{"formula": "SrO₂ (strontium dioxide)", "sg": "Immm", "case": "(100) slab, 6.3 Å thick film", "xc": "r2SCAN+D3(BJ)-ATM", "calculated min. direct gap [eV]": 2.191}